compound, space group, case, method, remark, result
4H-silicon carbide, -, "Y_C defect, 4H structure, Y displaced from the quasi-cubic C site on relaxation, defect charge +2, 1 unpaired spin, no electron-phonon scattering, defect density 1e20 cm^-3, orientationally averaged", r²SCAN + T-matrix and Boltzmann transport, this method missed its lab check on dopants that give free carriers; the defect's scattering is probably a little low; leaves out scattering by the defect's spin or reorientation, lattice thermal conductivity at room temperature with defect scattering from force-constant changes only 165 W/m·K
alpha-Al2O3, R-3c, "Ga on Al's site, charge -2, Ga relaxed off the site, no free-carrier scattering, 1e20 defects/cm³, averaged over directions", PBEsol (partly with r²SCAN force constants) + T-matrix and Boltzmann transport, the same calculation in r2SCAN missed its lab check on dopants that give free carriers; the defect's scattering is probably a little low; may not be converged in the phonon mesh, "lattice thermal conductivity (T = 300 K, boundary mean free path Λ_b = 20 nm) 9.77 W/m·K; lattice thermal conductivity (T = 300 K, boundary mean free path Λ_b = 100 nm) 14.7 W/m·K; lattice thermal conductivity (T = 300 K, boundary mean free path Λ_b = 1000 nm) 20.7 W/m·K"
diamond (carbon), -, "substitutional vanadium, -1 charge state with 2 unpaired e⁻, excluding scattering by free carriers", PBEsol (partly with r²SCAN force constants) + T-matrix and Boltzmann transport, "the same calculation in r2SCAN missed its lab check on dopants that give free carriers; leaves out scattering by the defect's spin or reorientation; from a small supercell, whose images affect the defect strongly", "lattice thermal conductivity κ_L (300 K, 1e17 defects/cm³) 2290 W/m·K; lattice thermal conductivity at room temperature for a defect concentration of 1 × 10¹⁸ cm⁻³ 2140 W/m·K; lattice thermal conductivity κ_l (300 K, 1e19 defects/cm³) 1490 W/m·K; k_ph (300 K, defect conc. 1e20 cm⁻³) 547 W/m·K"
beta-gallium oxide, -, "Se_O defect, 3-coordinated O site shared by two Ga octahedra, 1×10²⁰ uncharged defects per cm³, orientational average", PBEsol (partly with r²SCAN force constants) + T-matrix and Boltzmann transport, the same calculation in r2SCAN missed its lab check, κ_lat at room temperature with the defects modeled as pure mass disorder 15.8 W/m·K; lattice thermal conductivity at room temperature with defect scattering from force-constant changes only 15.2 W/m·K
zinc-blende GeSi, F-43m, "Pt on Ge's site, ordered model, neutral, 1e20 defects/cm³", PBEsol (partly with r²SCAN force constants) + T-matrix and Boltzmann transport, "the same calculation in r2SCAN missed its lab check; rough, as its electronic state depends on the k-points; the real, disordered material conducts heat much less well; rough, as an atom is too loosely held to be harmonic; the force constants are rough", κ_lat at room temperature with the defects modeled as pure mass disorder 44.5 W/m·K; lattice thermal conductivity at room temperature with defect scattering from force-constant changes only 23.1 W/m·K
ZnInGaO4, R3m, "Sc on Zn's site, ordered model, charge +1, no free-carrier scattering, averaged over directions", r²SCAN + T-matrix and Boltzmann transport, "this method missed its lab check on dopants that give free carriers; the defect's scattering is probably a little low; the real, disordered material conducts heat much less well", "lattice thermal conductivity κ_L (300 K, 1e17 defects/cm³) 24.8 W/m·K; lattice thermal conductivity at room temperature for a defect concentration of 1 × 10¹⁸ cm⁻³ 24.8 W/m·K; lattice thermal conductivity κ_l (300 K, 1e19 defects/cm³) 24.6 W/m·K; k_ph (300 K, defect conc. 1e20 cm⁻³) 23.6 W/m·K; phononic thermal conductivity at room temperature with 1 × 10²¹ defects per cubic centimetre 19.0 W/m·K"
cubic boron arsenide, No. 216, "Sn_As defect, q = -1, defect density 1×10²⁰ cm⁻³, without phonon-carrier scattering", HSE06 (partly with r²SCAN force constants) + T-matrix and Boltzmann transport, the same calculation in r2SCAN missed its lab check on dopants that give free carriers, "lattice thermal conductivity (T = 300 K, boundary mean free path Λ_b = 20 nm) 20.3 W/m·K; lattice thermal conductivity (T = 300 K, boundary mean free path Λ_b = 100 nm) 58.2 W/m·K; lattice thermal conductivity (T = 300 K, boundary mean free path Λ_b = 1000 nm) 122 W/m·K"
cubic aluminum antimonide, -, "C_Al defect, q = +1, defect density 1×10²⁰ cm⁻³, without phonon-carrier scattering", PBEsol (partly with r²SCAN force constants) + T-matrix and Boltzmann transport, the same calculation in r2SCAN missed its lab check on dopants that give free carriers; the defect's scattering is probably a little low, lattice thermal conductivity at room temperature with defect scattering from force-constant changes only 25.6 W/m·K